First-principles data

* Ba2Hf3O8 (space group C2/m): HSE06 calculated least direct gap 5.77 eV, calculated band gap with spin-orbit coupling 5.70 eV, calculated least direct gap with spin-orbit coupling 5.75 eV